According to PET-OMat-S (machine-learned potential), MnNi2Zn (I4/mmm) has an average volume per atom of 12.0 Å³/atom.

At the DFT (PBEsol) level, a Cl-for-O substitution (next to 2 In and 1 Ir) in InIrO4 (P21/c) (1 of 16 replaced) shows a density of states N(E) averaged over approximately EF ± 0.4 eV of 0.478 states/eV per atom.